Sr<sub>2</sub>AsCl (No. 166) (+3% biaxial strain parallel to (0001), zero out-of-plane strain) was studied in LDA, where its lowest zone-center optical phonon frequency (negative if imaginary) equals 78.29 cm⁻¹. BaSr<sub>2</sub>As<sub>2</sub> (No. 164) was studied in PBEsol+D3, where its average volume per atom equals 33.8 Å³/atom. Zr<sub>6</sub>MnFe<sub>2</sub>Rh<sub>3</sub> (No. 65) was studied in r2SCAN, where its average volume per atom equals 16.9 Å³/atom. Within HSE06, TaIrSi (No. 216) (under biaxial strain of -0.75% in the (001) plane) is found to have a calculated band gap E<sub>g</sub> of 1.20 eV.